First-principles data

compound	case	theory	remark	number of bonds of the slab remaining broken among retained atoms, after relaxation	number of bonds formed in the slab between the remaining atoms after relaxation
a-SiO2 surface at a free OH coverage of 1.4 per nm²	one impact of a neutral 25 eV O atom, incident along the normal, aimed at a point 0.1 Å from the highest Si atom, on a line that passes 1.28 Å from O at the top and 1.96 Å from H 0.1 Å above the top, slab at 0 K	PBEsol molecular dynamics	not checked against measurements; one trajectory, not a mean; a learned potential made the glass	0.00	0.00